{"formula": "YIr", "sg": "P6₃/mmc, #194", "xc": "PBEsol", "⟨vF⟩ [10⁵ m/s]": 3.588, "Hill shear modulus [GPa]": 39.95, "VRH Young's modulus [GPa]": 107.7, "C11 [GPa]": 151.3, "C12 [GPa]": 73.90, "C13 [GPa]": 111.9}
{"formula": "AuCuAg", "sg": "P3m1", "xc": "PBEsol", "remark": "doubtful", "⟨vF⟩ [10⁵ m/s]": 10.82}
{"formula": "indium bismuthide (InBi)", "sg": "P4/nmm, #129", "xc": "LDA (VWN)", "remark": "doubtful", "⟨vF⟩ [10⁵ m/s]": 6.410}
{"formula": "Pt3Cd", "sg": "Pm-3m", "case": "on the lattice of Pt3Ag", "xc": "HISS", "remark": "doubtful", "⟨vF⟩ [10⁵ m/s]": 5.282}